Computed values

| Compound | Space group | Theory | Remark | Calculated smallest direct band-gap energy E_g,dir [eV] |
|---|---|---|---|---|
| BeSiN2 (beryllium silicon nitride) | P3m1 | hybrid DFT (HSE06) | - | 5.37 |
| Ba3Tm2O6 | R3 | DFT (r2SCAN) | 4f levels left out | 3.61 |